Simulation summary

Crystal	Case	Functional	Remark	Initial-state O 1s binding-energy shift (relative to its element's mean in the defect-free film) [eV]	Initial-state O 1s binding-energy shift (relative to the same atom without the defect) [eV]
a-InGaZnO$_4$ at a low density of 4.75 g/cm³	O atom (bonded to 2 In and 1 Zn; 3.76 Å from the defect) at an O vacancy (charge +2; the missing O was bonded to 1 In, 1 Ga and 1 Zn; nearest metals Zn at 1.7 Å, In at 2.3 Å, Ga at 2.3 Å, Ga at 3.3 Å and Zn at 3.5 Å)	r2SCAN meta-GGA	not checked against measurements; a learned potential made the glass; without the cell's charged background, about 0.2 eV higher per unit of positive charge; with the core hole its sign may differ	0.25	0.16